Simulation summary

DFT-PBEsol gives a (111)-oriented surface of diamond cubic Sn (film thickness: 3.8 Å, termination: H) an E_vac − E_CBM of 4.28 eV. DFT-r2SCAN gives HgMg5S4Se2 (space group Cm) a ρ_calc of 3.458 g/cm^3, a mean nearest-neighbour distance of 2.483 Å, a lattice parameter a of 21.36 Å, a b lattice parameter of 4.114 Å, a c-axis lattice parameter of 6.650 Å and a β (conventional cell) of 90.15 degrees.